Computed values

Formula, Space group, Case, Theory, Remark, Result
MnRuCoSi(110) slab, #216, slab thickness = 4.0 Å, DFT-r2SCAN, doubtful: it includes the strain energy of another functional's geometry, E_surf 2.2 J/m²
Pt4NiCu5, #12, -, DFT-PBEsol, -, cell length a 13.41 Å; b-axis length 3.767 Å; cell length c 5.229 Å; ρ 14.96 g/cm3; average nearest-neighbour interatomic distance 2.566 Å; angle between the a and c axes of the conventional cell 103.7 deg
CsK2InF4, Cm, -, DFT-HSE06, -, ΔEf -2.5 eV per atom
manganese tetraboride(010) slab, #58, slab thickness = 16.0 Å, DFT-r2SCAN, -, density of states N(E) averaged over approximately EF ± 0.2 eV 0.107 states/eV per atom; maximum site-projected spin moment 1.832 μB